Relaxed structures from a DFT study of interstitial C in MgZnO2 (Pmc21)

They can include metastable forms and reference structures, such as a clean host or a free molecule. Learned potentials proposed many of the starting structures, and made any amorphous part.

A periodic cell (CMg16O32Zn16, charge +3, net moment 1 μB), relaxed in HSE06 with forces of up to 0.18 eV/Å left:
65
Lattice="-6.5291 5.614 5.1527 -6.5291 5.614 -5.1527 -6.5291 -5.614 5.1527" pbc="T T T"
Mg -6.404 4.732 -2.777
O -8.099 3.724 -2.405
O -4.847 3.766 -2.158
O -9.781 6.479 -1.959
Zn -7.416 3.329 -0.6
Zn -4.798 3.613 -0.174
Mg -9.775 0.977 -0.058
Zn -11.582 3.645 -0.056
Mg -6.441 0.852 0.005
Mg -13.057 1.085 0.047
Mg -9.77 6.633 -0.009
Zn -11.259 9.29 0.04
Mg -3.194 1.064 0.102
O -13.064 10.316 0.298
O -8.097 1.872 0.463
O -4.87 1.831 0.624
O -11.378 1.882 0.612
O -13.023 4.709 0.592
O -11.421 7.431 0.575
O -7.328 4.887 0.892
O -9.566 4.814 1.03
C -8.409 4.579 1.487
Zn -8.147 1.695 2.407
Mg -3.287 -0.936 2.492
Zn -14.699 7.267 2.491
Zn -11.422 7.459 2.549
Mg -6.511 -0.953 2.627
Mg -9.727 -0.923 2.552
Zn -14.684 1.89 2.649
Zn -11.42 1.869 2.594
Zn -4.88 1.869 2.586
Mg -13.099 4.631 2.56
O -8.287 3.995 2.662
O -9.762 0.966 3.138
O -6.538 0.954 3.143
O -16.343 6.5 3.139
O -4.839 -1.854 3.181
O -8.138 -1.818 3.211
O -13.05 0.878 3.174
O -4.875 3.713 3.209
O -14.728 3.771 3.163
O -13.038 6.503 3.181
O -11.562 3.688 3.267
Mg -6.469 4.723 3.27
Mg -10.022 4.756 3.338
O -9.789 6.648 3.299
Mg -9.837 0.905 5.101
Mg -6.514 0.945 5.103
Mg -13.143 1.001 5.135
Zn -14.697 3.8 5.136
Zn -8.175 -1.832 5.171
Zn -11.585 3.606 5.245
O -9.815 4.673 5.521
O -9.865 -0.958 5.707
O -8.181 1.77 5.667
Zn -8.162 3.655 5.665
O -8.121 -3.684 5.834
O -11.47 1.754 5.759
O -14.72 1.937 5.753
O -13.069 4.668 5.834
O -16.297 4.759 5.756
Mg -9.833 -0.988 7.684
Zn -11.428 1.845 7.729
Zn -14.706 1.942 7.741
O -13.075 1.019 8.398

A periodic cell (CMg16O32Zn16, charge +4), relaxed in DD-RSH-CAM with forces of up to 0.33 eV/Å left:
65
Lattice="-6.5291 5.614 5.1527 -6.5291 5.614 -5.1527 -6.5291 -5.614 5.1527" pbc="T T T"
Mg -6.43 4.759 -2.746
O -8.138 3.764 -2.426
O -4.947 3.784 -1.99
O -9.795 6.505 -1.97
Zn -7.99 3.265 -0.653
Zn -11.639 3.619 -0.086
Zn -4.624 3.593 -0.105
Mg -9.832 0.9 -0.015
Mg -6.47 0.86 0.003
Mg -9.755 6.644 -0.02
Mg -13.088 1.082 0.064
Mg -3.229 1.062 0.087
Zn -11.278 9.264 0.051
O -13.052 10.315 0.329
O -8.144 1.823 0.491
O -11.404 1.872 0.61
O -4.916 1.867 0.614
O -13.021 4.714 0.615
O -11.408 7.417 0.605
O -7.164 4.71 0.713
O -9.358 4.781 0.879
C -8.232 4.549 1.373
Mg -3.343 -0.885 2.45
Zn -8.157 1.651 2.444
Zn -14.703 7.185 2.423
Mg -6.535 -0.956 2.603
Mg -9.782 -0.946 2.595
Zn -14.693 1.911 2.642
Zn -11.426 1.89 2.591
Zn -4.896 1.88 2.595
O -8.162 4.088 2.574
Mg -13.064 4.648 2.584
Zn -11.44 7.472 2.575
O -6.533 0.943 3.146
O -9.786 0.95 3.14
O -8.163 -1.807 3.224
O -4.853 -1.843 3.164
O -13.057 0.9 3.173
O -11.496 3.723 3.238
O -4.846 3.72 3.227
O -14.695 3.786 3.192
O -16.337 6.52 3.183
O -13.061 6.535 3.198
Mg -6.412 4.748 3.325
Mg -9.938 4.762 3.283
O -9.804 6.654 3.29
Mg -9.835 0.932 5.096
Mg -6.494 0.934 5.101
Mg -13.123 1.024 5.121
Zn -8.151 -1.819 5.191
Zn -11.56 3.634 5.213
Zn -14.694 3.779 5.171
O -9.803 4.693 5.502
O -8.165 1.782 5.646
Zn -8.163 3.67 5.689
O -8.159 -3.684 5.827
O -9.813 -0.901 5.766
O -11.462 1.778 5.753
O -14.699 1.901 5.775
O -16.317 4.702 5.809
O -13.062 4.674 5.817
Mg -9.8 -0.972 7.735
Zn -11.424 1.85 7.723
Zn -14.702 1.943 7.765
O -13.067 1.024 8.415

A periodic cell (CMg16O32Zn16, charge +1, net moment 1 μB), relaxed in DD-RSH-CAM with forces of up to 0.41 eV/Å left:
65
Lattice="-6.5291 5.614 5.1527 -6.5291 5.614 -5.1527 -6.5291 -5.614 5.1527" pbc="T T T"
Mg -6.499 4.658 -2.609
O -8.132 3.696 -2.124
O -4.895 3.745 -1.997
O -9.791 6.482 -2.001
Zn -11.691 3.518 -0.192
Zn -7.892 3.517 -0.192
Mg -9.791 6.899 -0.11
Mg -9.791 0.912 -0.01
Mg -6.481 0.877 -0.028
Zn -4.865 3.732 -0.017
Mg -13.04 6.517 -0.011
Zn -11.444 9.396 -0.02
Mg -3.263 1.029 0.112
C -9.792 4.289 0.384
O -11.47 1.756 0.564
O -8.113 1.756 0.564
O -4.925 1.862 0.61
O -13.06 4.642 0.577
O -6.524 4.642 0.577
O -11.452 7.51 0.574
O -13.064 10.283 0.602
O -9.788 5.202 1.148
Mg -6.555 -0.956 2.544
Mg -3.263 -1.005 2.479
Zn -14.685 7.382 2.536
Mg -9.791 -0.974 2.558
Zn -11.422 1.841 2.566
Zn -8.161 1.841 2.566
Zn -14.644 1.852 2.576
Zn -4.939 1.852 2.577
Mg -13.036 4.623 2.553
Mg -6.548 4.623 2.553
Zn -11.412 7.472 2.579
O -4.922 -1.919 3.029
O -9.791 0.892 3.148
O -14.685 3.732 3.15
O -4.899 3.732 3.149
O -8.158 -1.87 3.156
O -13.05 0.887 3.183
O -6.533 0.887 3.183
O -11.441 3.708 3.21
O -8.142 3.708 3.21
Mg -9.792 4.705 3.25
O -16.32 6.493 3.179
O -13.032 6.49 3.16
O -9.791 6.636 3.337
Mg -6.572 -4.737 5.125
Zn -8.19 -1.882 5.136
Mg -13.072 0.903 5.141
Mg -9.791 0.897 5.113
Zn -14.668 3.783 5.132
Zn -11.499 3.637 5.203
Zn -8.083 3.637 5.204
O -9.791 4.671 5.583
O -11.426 1.77 5.718
O -8.157 1.769 5.718
O -14.659 1.897 5.726
O -16.321 4.663 5.745
O -8.13 -3.753 5.762
O -9.792 -0.949 5.757
O -13.048 4.669 5.754
Mg -9.792 -0.981 7.721
Zn -11.427 1.768 7.688
Zn -14.7 1.858 7.731
O -13.081 0.877 8.313

A periodic cell (CMg16O32Zn16, net moment 2 μB), relaxed in DD-RSH-CAM with forces of up to 0.28 eV/Å left:
65
Lattice="-6.5291 5.614 5.1527 -6.5291 5.614 -5.1527 -6.5291 -5.614 5.1527" pbc="T T T"
Mg -6.496 4.647 -2.613
Mg -9.792 4.616 -2.516
O -8.1 3.666 -2.135
O -9.791 6.557 -2.054
O -4.887 3.738 -2.01
Zn -11.6 3.559 -0.158
Zn -7.984 3.558 -0.16
Mg -9.791 6.754 -0.095
Mg -9.792 0.931 -0.011
Mg -6.482 0.881 -0.037
Zn -4.875 3.718 -0.028
Mg -13.034 6.511 -0.011
Zn -11.437 9.385 -0.025
Mg -3.263 0.981 0.171
C -9.793 4.445 0.242
O -11.478 1.749 0.563
O -8.106 1.749 0.563
O -4.93 1.857 0.609
O -13.064 4.635 0.576
O -6.52 4.634 0.575
O -11.446 7.51 0.559
O -13.062 10.283 0.595
O -9.779 5.268 1.222
Mg -9.792 -0.976 2.547
Mg -6.558 -0.968 2.54
Mg -13.019 4.616 2.549
Mg -6.566 4.616 2.548
Zn -14.672 7.377 2.532
Zn -11.421 1.846 2.559
Zn -8.162 1.845 2.56
Zn -14.639 1.867 2.576
Zn -4.944 1.867 2.576
Zn -11.384 7.455 2.568
O -4.954 -1.949 3.019
O -8.168 -1.876 3.142
O -9.791 0.887 3.143
O -14.676 3.751 3.141
O -4.907 3.751 3.142
Mg -9.791 4.708 3.08
O -13.017 6.481 3.149
O -13.05 0.881 3.182
O -6.533 0.88 3.181
O -11.438 3.699 3.234
O -8.144 3.697 3.236
O -16.321 6.493 3.173
O -9.791 6.636 3.398
Mg -6.572 -4.733 5.116
Zn -8.18 -1.896 5.125
Mg -13.078 0.897 5.142
Mg -9.792 0.89 5.107
Zn -14.675 3.772 5.127
Zn -11.458 3.657 5.232
Zn -8.125 3.656 5.234
O -9.792 -0.957 5.749
O -11.425 1.762 5.712
O -8.158 1.761 5.712
O -14.665 1.899 5.711
O -16.321 4.678 5.737
O -13.05 4.669 5.747
O -9.791 4.655 5.719
O -8.124 -3.757 5.761
Mg -9.792 -0.981 7.714
Zn -14.728 1.841 7.719
Zn -11.441 1.764 7.685
O -13.097 0.866 8.301

A periodic cell (CMg16O32Zn16, charge -1, net moment 1 μB), relaxed in DD-RSH-CAM with forces of up to 0.19 eV/Å left:
65
Lattice="-6.5291 5.614 5.1527 -6.5291 5.614 -5.1527 -6.5291 -5.614 5.1527" pbc="T T T"
Mg -6.487 4.639 -2.621
Mg -9.791 4.597 -2.44
O -8.076 3.647 -2.185
O -9.791 6.566 -2.075
O -4.874 3.724 -2.032
Zn -8.039 3.645 -0.135
Zn -11.543 3.654 -0.129
Mg -9.792 6.689 -0.089
Mg -6.48 0.892 -0.046
Mg -9.792 0.962 -0.014
Zn -4.87 3.696 -0.046
Mg -13.035 6.5 -0.013
Zn -11.433 9.39 -0.032
Mg -3.263 0.96 0.226
C -9.788 4.459 0.256
O -11.451 7.521 0.538
O -8.093 1.747 0.554
O -11.489 1.752 0.553
O -4.932 1.85 0.625
O -13.123 4.639 0.585
O -6.464 4.638 0.582
O -13.055 10.293 0.586
O -9.771 5.349 1.297
Mg -9.791 -0.974 2.532
Mg -6.566 -0.977 2.533
Zn -11.419 1.857 2.537
Zn -8.164 1.855 2.538
Mg -13.011 4.608 2.543
Mg -6.576 4.608 2.542
Zn -14.663 7.372 2.533
Zn -11.357 7.421 2.545
Zn -14.632 1.867 2.591
Zn -4.952 1.866 2.59
O -4.976 -1.966 2.974
O -8.18 -1.891 3.121
O -9.792 0.885 3.137
O -14.678 3.756 3.138
O -4.907 3.756 3.138
Mg -9.79 4.718 3.057
O -13.004 6.471 3.14
O -13.041 0.875 3.179
O -6.542 0.873 3.179
O -16.321 6.486 3.167
O -11.44 3.69 3.258
O -8.142 3.686 3.261
O -9.793 6.653 3.462
Mg -6.573 -4.72 5.105
Zn -8.186 -1.918 5.106
Mg -13.078 0.886 5.141
Mg -9.792 0.883 5.101
Zn -14.68 3.778 5.121
Zn -11.451 3.657 5.261
Zn -8.132 3.658 5.264
O -9.793 -0.968 5.734
O -11.423 1.751 5.707
O -8.161 1.75 5.707
O -14.661 1.91 5.688
O -16.322 4.695 5.725
O -13.055 4.677 5.739
O -8.123 -3.764 5.778
O -9.792 4.643 5.76
Mg -9.793 -0.983 7.699
Zn -14.758 1.804 7.694
Zn -11.45 1.76 7.687
O -13.109 0.857 8.291

A periodic cell (CMg16O32Zn16, charge +3, net moment 1 μB), relaxed in DD-RSH-CAM:
65
Lattice="-6.5291 5.614 5.1527 -6.5291 5.614 -5.1527 -6.5291 -5.614 5.1527" pbc="T T T"
Mg -6.398 4.733 -2.753
O -8.106 3.725 -2.415
O -4.836 3.763 -2.168
O -9.779 6.484 -1.955
Zn -7.457 3.332 -0.587
Zn -4.775 3.6 -0.184
Mg -9.781 0.96 -0.06
Zn -11.595 3.636 -0.066
Mg -6.439 0.852 -0.004
Mg -9.766 6.644 -0.01
Mg -13.055 1.073 0.056
Mg -3.2 1.059 0.102
Zn -11.274 9.294 0.052
O -13.062 10.315 0.311
O -8.101 1.855 0.463
O -4.869 1.824 0.626
O -11.38 1.875 0.61
O -13.03 4.7 0.594
O -11.421 7.425 0.57
O -7.344 4.899 0.891
O -9.547 4.83 1.035
C -8.404 4.601 1.489
Zn -8.149 1.683 2.408
Mg -9.726 -0.922 2.541
Mg -3.296 -0.924 2.496
Zn -14.698 7.257 2.488
Zn -11.419 7.456 2.545
Mg -6.513 -0.948 2.611
Zn -14.686 1.894 2.638
Zn -11.417 1.872 2.595
Zn -4.886 1.873 2.589
O -8.286 4.025 2.648
Mg -13.09 4.634 2.561
O -6.537 0.948 3.145
O -9.765 0.957 3.138
O -16.345 6.499 3.142
O -4.845 -1.853 3.169
O -8.136 -1.81 3.204
O -13.054 0.884 3.171
O -4.876 3.719 3.218
O -14.723 3.776 3.156
O -13.035 6.502 3.178
O -11.553 3.694 3.268
Mg -6.463 4.731 3.275
Mg -10.017 4.76 3.331
O -9.788 6.646 3.307
Mg -9.838 0.896 5.099
Mg -6.513 0.933 5.101
Mg -13.147 1.009 5.128
Zn -14.694 3.805 5.134
Zn -8.176 -1.836 5.17
Zn -11.571 3.613 5.247
O -9.811 4.678 5.516
O -9.86 -0.96 5.713
O -8.18 1.76 5.671
Zn -8.162 3.654 5.701
O -8.124 -3.697 5.824
O -11.473 1.753 5.755
O -14.717 1.94 5.754
O -13.065 4.672 5.825
O -16.294 4.752 5.753
Mg -9.833 -0.985 7.688
Zn -11.43 1.84 7.727
Zn -14.702 1.943 7.751
O -13.074 1.017 8.415

A periodic cell (CMg16O32Zn16, charge +2), relaxed in HSE06 with forces of up to 0.20 eV/Å left:
65
Lattice="-6.5291 5.614 5.1527 -6.5291 5.614 -5.1527 -6.5291 -5.614 5.1527" pbc="T T T"
Mg -6.555 4.671 -2.52
O -8.218 3.757 -1.966
O -4.934 3.768 -1.973
O -9.808 6.499 -1.964
Zn -11.717 3.578 -0.276
Mg -9.83 0.911 -0.034
Mg -6.563 0.955 -0.009
Zn -8.013 3.667 -0.031
Zn -4.919 3.755 -0.002
Mg -9.779 6.679 -0.007
Zn -11.433 9.36 0.034
Mg -3.342 1.115 0.145
O -11.533 1.734 0.465
O -13.206 4.673 0.479
O -8.221 1.866 0.579
O -6.544 4.709 0.601
O -11.445 7.445 0.6
O -5.004 1.907 0.662
O -13.063 10.284 0.684
C -10.586 4.274 1.18
O -9.484 4.921 1.161
Zn -11.447 1.633 2.392
O -11.089 4.022 2.379
Mg -13.119 4.721 2.426
Mg -3.258 -0.939 2.505
Mg -9.829 -0.963 2.575
Mg -6.626 -0.896 2.571
Zn -14.693 1.883 2.606
Zn -8.184 1.876 2.57
Zn -4.944 1.884 2.636
Mg -16.313 4.636 2.577
Mg -6.495 4.623 2.57
Zn -14.712 7.449 2.61
Zn -11.44 7.506 2.591
O -4.94 -1.889 2.938
O -8.199 -1.848 3.143
O -9.829 0.945 3.156
O -6.565 0.936 3.179
O -13.054 0.956 3.193
O -4.871 3.748 3.21
O -14.639 3.762 3.15
O -16.335 6.509 3.168
O -13.057 6.519 3.174
O -8.037 3.683 3.301
Mg -9.54 4.848 3.343
O -9.803 6.733 3.354
Mg -6.65 -4.753 5.115
Zn -8.281 -1.901 5.111
Mg -9.808 0.918 5.138
Mg -6.558 0.942 5.133
Zn -14.711 3.775 5.128
Mg -13.074 0.963 5.161
Zn -8.026 3.614 5.264
O -9.8 4.707 5.538
Zn -11.479 3.716 5.63
O -11.428 1.84 5.722
O -14.681 1.907 5.724
O -13.078 4.712 5.741
O -8.177 -3.748 5.797
O -9.85 -0.933 5.765
O -8.192 1.794 5.794
O -16.329 4.682 5.765
Zn -11.458 1.729 7.732
Zn -14.715 1.907 7.705
O -13.128 0.884 8.302

A periodic cell (CMg16O32Zn16, charge +2), relaxed in r2SCAN with forces of up to 0.66 eV/Å left:
65
Lattice="-6.5291 5.614 5.1527 -6.5291 5.614 -5.1527 -6.5291 -5.614 5.1527" pbc="T T T"
Mg -6.426 4.718 -2.587
O -8.116 3.729 -2.239
O -4.855 3.771 -2.004
O -9.779 6.497 -1.96
Zn -7.889 3.584 -0.281
Mg -9.755 0.919 -0.035
Mg -6.404 0.866 -0.038
Mg -13.014 0.965 -0.014
Zn -11.574 3.671 -0.025
Zn -4.771 3.709 -0.037
Mg -13.043 6.587 0.006
Mg -9.804 6.676 -0.005
Zn -11.401 9.38 -0.017
Mg -3.187 1.119 0.146
O -8.051 1.735 0.463
O -6.385 4.674 0.473
O -11.358 1.866 0.586
O -4.882 1.866 0.648
O -13.046 4.721 0.604
O -11.434 7.511 0.581
O -13.027 10.337 0.584
O -10.104 4.921 1.15
C -9.004 4.266 1.162
Zn -8.139 1.63 2.392
O -8.508 4.02 2.364
Mg -6.478 4.699 2.424
Mg -3.275 -0.937 2.51
Mg -9.756 -0.966 2.57
Mg -6.497 -0.95 2.63
Zn -14.651 1.892 2.638
Zn -11.409 1.875 2.575
Zn -4.895 1.879 2.608
Mg -13.095 4.622 2.569
Zn -14.66 7.338 2.578
Zn -11.396 7.525 2.561
O -4.838 -1.859 3.192
O -8.121 -1.842 3.183
O -13.03 0.936 3.176
O -9.759 0.942 3.155
O -6.532 0.946 3.195
O -14.722 3.758 3.212
O -4.951 3.759 3.16
O -16.312 6.504 3.168
O -12.986 6.496 3.15
O -11.553 3.683 3.296
Mg -10.043 4.844 3.33
O -9.775 6.732 3.352
Mg -13.033 0.947 5.129
Mg -9.789 0.923 5.134
Zn -8.141 -1.862 5.154
Zn -14.681 3.741 5.19
Zn -11.552 3.621 5.269
O -9.788 4.718 5.545
Zn -8.107 3.719 5.643
O -8.167 1.832 5.719
O -8.048 -3.711 5.817
O -9.736 -0.924 5.768
O -14.668 1.828 5.76
O -11.399 1.791 5.799
O -16.311 4.688 5.762
O -13.056 4.676 5.835
Mg -9.814 -0.983 7.73
Zn -14.668 1.894 7.745
Zn -11.408 1.835 7.767
O -13.061 0.888 8.324

A periodic cell (CMg16O32Zn16, charge +2), relaxed in DD-RSH-CAM:
65
Lattice="-6.5291 5.614 5.1527 -6.5291 5.614 -5.1527 -6.5291 -5.614 5.1527" pbc="T T T"
Mg -6.554 4.666 -2.533
O -8.212 3.761 -1.963
O -4.933 3.777 -1.975
O -9.801 6.506 -1.955
Zn -11.757 3.55 -0.281
Mg -9.82 0.904 -0.034
Mg -6.557 0.952 -0.005
Zn -8.016 3.667 -0.022
Zn -4.918 3.752 0.002
Mg -9.78 6.696 -0.005
Zn -11.437 9.358 0.03
Mg -3.329 1.103 0.131
O -11.529 1.716 0.463
O -13.207 4.684 0.476
O -8.214 1.86 0.581
O -6.541 4.71 0.603
O -11.446 7.442 0.602
O -4.987 1.893 0.653
O -13.068 10.279 0.679
O -9.505 4.92 1.14
C -10.592 4.278 1.165
Zn -11.446 1.626 2.39
O -11.087 4.041 2.352
Mg -13.142 4.737 2.412
Mg -3.247 -0.926 2.528
Mg -9.823 -0.967 2.567
Mg -6.636 -0.89 2.573
Zn -14.683 1.889 2.606
Zn -8.183 1.875 2.579
Zn -4.939 1.888 2.631
Mg -16.313 4.642 2.573
Mg -6.498 4.627 2.57
Zn -14.711 7.45 2.607
Zn -11.438 7.509 2.596
O -4.939 -1.88 2.923
O -8.2 -1.842 3.149
O -13.052 0.941 3.193
O -9.83 0.933 3.156
O -6.56 0.935 3.181
O -14.643 3.772 3.155
O -4.871 3.758 3.201
O -16.332 6.505 3.174
O -13.055 6.517 3.18
O -8.043 3.695 3.292
Mg -9.54 4.847 3.31
O -9.797 6.72 3.348
Mg -6.65 -4.759 5.123
Zn -8.283 -1.897 5.12
Mg -9.803 0.919 5.138
Mg -6.561 0.947 5.128
Zn -14.701 3.772 5.138
Mg -13.07 0.96 5.158
Zn -8.052 3.628 5.256
O -9.809 4.712 5.549
O -11.426 1.826 5.732
O -14.678 1.896 5.727
Zn -11.477 3.712 5.689
O -8.179 -3.753 5.796
O -9.852 -0.927 5.766
O -8.19 1.8 5.791
O -16.331 4.68 5.762
O -13.08 4.72 5.755
Zn -11.456 1.724 7.735
Zn -14.703 1.91 7.715
O -13.122 0.876 8.316

A periodic cell (CMg16O32Zn16, charge +4), relaxed in HSE06 with forces of up to 0.23 eV/Å left:
65
Lattice="-6.5291 5.614 5.1527 -6.5291 5.614 -5.1527 -6.5291 -5.614 5.1527" pbc="T T T"
Mg -6.433 4.755 -2.772
O -8.138 3.772 -2.44
O -4.958 3.794 -1.981
O -9.793 6.49 -1.966
Zn -8.003 3.222 -0.695
Zn -11.615 3.631 -0.067
Zn -4.648 3.608 -0.09
Mg -9.825 0.907 -0.004
Mg -6.475 0.869 0.015
Mg -9.759 6.627 -0.012
Zn -11.259 9.254 0.043
Mg -13.087 1.103 0.054
Mg -3.227 1.087 0.084
O -13.047 10.328 0.309
O -8.144 1.839 0.505
O -11.396 1.874 0.613
O -4.923 1.873 0.616
O -13.015 4.73 0.616
O -11.411 7.414 0.614
O -7.133 4.708 0.738
O -9.379 4.765 0.884
C -8.23 4.519 1.383
Mg -3.339 -0.891 2.422
Zn -14.703 7.19 2.395
Zn -8.156 1.68 2.469
Mg -9.787 -0.953 2.607
Mg -6.531 -0.965 2.619
Zn -11.443 1.884 2.593
Zn -4.88 1.876 2.596
O -8.171 4.029 2.602
Mg -16.323 4.644 2.581
Mg -13.07 4.652 2.583
Zn -11.439 7.482 2.585
Zn -14.69 1.907 2.665
O -6.529 0.944 3.138
O -9.79 0.953 3.132
O -8.164 -1.807 3.234
O -4.84 -1.835 3.178
O -13.057 0.884 3.187
O -11.509 3.719 3.231
O -4.837 3.718 3.215
O -14.695 3.79 3.196
O -16.325 6.528 3.186
O -13.07 6.543 3.201
Mg -9.944 4.749 3.289
Mg -6.411 4.733 3.306
O -9.802 6.648 3.28
Mg -9.839 0.945 5.086
Mg -6.489 0.946 5.092
Mg -13.121 1.001 5.14
Zn -8.152 -1.82 5.198
Zn -11.583 3.622 5.207
Zn -14.694 3.774 5.171
O -9.805 4.705 5.488
O -8.164 1.793 5.615
Zn -8.16 3.68 5.63
O -8.156 -3.678 5.843
O -9.821 -0.883 5.766
O -11.459 1.774 5.764
O -14.701 1.896 5.771
O -16.316 4.708 5.816
O -13.063 4.679 5.828
Zn -11.423 1.861 7.736
Zn -14.702 1.946 7.754
O -13.07 1.015 8.399

A periodic cell (CMg16O32Zn16, charge +2), relaxed in HSE06 with forces of up to 0.28 eV/Å left:
65
Lattice="-6.5291 5.614 5.1527 -6.5291 5.614 -5.1527 -6.5291 -5.614 5.1527" pbc="T T T"
Mg -6.432 4.711 -2.588
O -8.122 3.731 -2.224
O -4.861 3.773 -2.008
O -9.783 6.489 -1.963
Zn -7.877 3.581 -0.284
Mg -9.755 0.915 -0.037
Mg -6.406 0.868 -0.038
Mg -13.02 0.965 -0.009
Zn -11.572 3.668 -0.028
Zn -4.782 3.711 -0.037
Mg -13.041 6.584 0.009
Mg -9.803 6.676 -0.008
Zn -11.402 9.383 -0.016
Mg -3.188 1.123 0.147
O -8.055 1.735 0.461
O -6.392 4.681 0.476
O -11.359 1.861 0.58
O -4.88 1.86 0.648
O -13.042 4.721 0.602
O -11.43 7.508 0.574
O -13.039 10.337 0.581
C -9 4.276 1.179
O -10.107 4.929 1.169
Zn -8.134 1.639 2.392
O -8.499 4.027 2.383
Mg -6.468 4.713 2.419
Mg -3.275 -0.941 2.497
Mg -9.761 -0.968 2.574
Mg -6.498 -0.944 2.631
Zn -14.645 1.883 2.644
Zn -11.401 1.873 2.575
Zn -4.893 1.888 2.613
Mg -13.094 4.617 2.566
Zn -14.659 7.344 2.578
Zn -11.401 7.522 2.558
O -4.838 -1.853 3.185
O -8.121 -1.834 3.178
O -13.021 0.924 3.179
O -9.751 0.936 3.155
O -6.531 0.948 3.199
O -14.719 3.755 3.209
O -4.95 3.772 3.158
O -16.31 6.498 3.167
O -12.991 6.487 3.151
O -11.553 3.685 3.296
Mg -10.055 4.845 3.346
O -9.78 6.726 3.357
Mg -13.029 0.945 5.131
Mg -9.784 0.924 5.133
Zn -8.139 -1.861 5.152
Zn -14.684 3.74 5.189
Zn -11.56 3.614 5.263
O -9.783 4.719 5.536
Zn -8.107 3.713 5.618
O -8.162 1.834 5.716
O -8.053 -3.713 5.818
O -9.739 -0.922 5.764
O -14.669 1.822 5.756
O -11.397 1.79 5.795
O -16.315 4.692 5.767
O -13.054 4.678 5.837
Mg -9.808 -0.986 7.725
Zn -14.672 1.897 7.747
Zn -11.408 1.833 7.767
O -13.062 0.89 8.33

A periodic cell (CMg16O32Zn16, charge +1, atomic moments summing to 0.8 μB), relaxed in HSE06 with forces of up to 0.72 eV/Å left:
65
Lattice="-6.5291 5.614 5.1527 -6.5291 5.614 -5.1527 -6.5291 -5.614 5.1527" pbc="T T T"
Mg -6.503 4.651 -2.604
O -8.144 3.695 -2.127
O -4.9 3.747 -1.993
O -9.792 6.46 -2.006
Zn -11.645 3.537 -0.183
Zn -7.937 3.536 -0.184
Mg -9.791 6.909 -0.113
Mg -9.792 0.902 -0.005
Mg -6.482 0.895 -0.036
Zn -4.873 3.729 -0.015
Mg -13.046 6.526 -0.006
Zn -11.449 9.393 -0.016
Mg -3.263 1.052 0.129
C -9.791 4.282 0.368
O -11.459 1.758 0.561
O -8.124 1.758 0.561
O -4.933 1.865 0.624
O -13.044 4.65 0.571
O -6.54 4.649 0.571
O -11.46 7.504 0.583
O -13.07 10.296 0.599
O -9.787 5.206 1.16
Mg -6.551 -0.963 2.548
Mg -3.263 -1.015 2.454
Mg -13.035 4.61 2.545
Mg -6.548 4.609 2.545
Zn -14.686 7.379 2.543
Mg -9.791 -0.992 2.562
Zn -11.424 1.837 2.561
Zn -8.159 1.836 2.561
Zn -14.644 1.854 2.589
Zn -4.939 1.854 2.588
Zn -11.411 7.475 2.583
O -4.91 -1.919 3.026
O -9.792 0.883 3.135
O -13.032 6.479 3.15
O -8.153 -1.867 3.16
O -13.053 0.882 3.187
O -6.53 0.881 3.187
O -14.683 3.736 3.156
O -11.438 3.701 3.192
O -8.145 3.7 3.193
O -4.899 3.735 3.157
O -16.321 6.483 3.184
Mg -9.791 4.708 3.26
O -9.792 6.645 3.342
Mg -6.572 -4.718 5.116
Zn -8.18 -1.885 5.137
Mg -13.066 0.912 5.146
Mg -9.792 0.9 5.101
Zn -14.663 3.779 5.137
Zn -11.501 3.634 5.193
Zn -8.083 3.635 5.193
O -9.792 4.684 5.572
O -11.417 1.772 5.721
O -8.167 1.772 5.721
O -14.652 1.89 5.736
O -16.32 4.656 5.747
O -8.121 -3.75 5.777
O -9.791 -0.944 5.754
O -13.042 4.681 5.752
Mg -9.791 -0.993 7.718
Zn -11.426 1.765 7.696
Zn -14.701 1.861 7.736
O -13.08 0.865 8.302

A periodic cell (CMg16O32Zn16, atomic moments summing to 1.3 μB), relaxed in HSE06 with forces of up to 0.53 eV/Å left:
65
Lattice="-6.5291 5.614 5.1527 -6.5291 5.614 -5.1527 -6.5291 -5.614 5.1527" pbc="T T T"
Mg -6.498 4.644 -2.612
Mg -9.792 4.598 -2.529
O -8.104 3.663 -2.138
O -9.791 6.536 -2.075
O -4.887 3.742 -2.011
Zn -11.569 3.572 -0.152
Zn -8.013 3.57 -0.156
Mg -9.79 6.756 -0.115
Mg -9.792 0.934 -0.007
Mg -6.481 0.893 -0.048
Zn -4.88 3.716 -0.031
Mg -13.033 6.518 -0.006
Zn -11.439 9.382 -0.022
Mg -3.262 0.998 0.204
C -9.792 4.439 0.232
O -11.474 1.752 0.562
O -8.11 1.752 0.562
O -4.94 1.863 0.619
O -13.049 4.64 0.571
O -6.535 4.64 0.57
O -11.443 7.504 0.567
O -13.066 10.292 0.591
O -9.777 5.275 1.232
Mg -9.792 -0.984 2.542
Mg -6.556 -0.971 2.541
Mg -13.018 4.605 2.542
Mg -6.567 4.603 2.542
Zn -14.675 7.371 2.537
Zn -11.422 1.845 2.554
Zn -8.161 1.844 2.555
Zn -14.631 1.872 2.586
Zn -4.952 1.871 2.586
Zn -11.379 7.457 2.57
O -4.95 -1.952 3.017
O -8.167 -1.872 3.142
O -9.792 0.882 3.136
O -14.675 3.756 3.147
O -4.909 3.754 3.147
Mg -9.791 4.712 3.107
O -13.016 6.473 3.137
O -13.049 0.876 3.186
O -6.534 0.876 3.186
O -11.437 3.693 3.227
O -8.146 3.691 3.229
O -16.321 6.482 3.178
O -9.792 6.646 3.416
Mg -6.573 -4.721 5.102
Zn -8.174 -1.898 5.122
Mg -13.08 0.905 5.147
Mg -9.791 0.896 5.101
Zn -14.673 3.77 5.131
Zn -11.457 3.652 5.233
Zn -8.126 3.652 5.234
O -9.792 -0.953 5.742
O -11.423 1.758 5.713
O -8.16 1.759 5.713
O -14.668 1.893 5.719
O -16.321 4.677 5.733
O -13.046 4.677 5.743
O -9.792 4.662 5.716
O -8.113 -3.751 5.772
Mg -9.792 -0.993 7.709
Zn -14.735 1.843 7.722
Zn -11.438 1.758 7.689
O -13.098 0.858 8.287
